According to r2SCAN+rVV10, ordered Zr<sub>0.5</sub>Ti<sub>0.5</sub>O<sub>2</sub> (#113) has a cell volume per atom of 11.6 A^3/atom.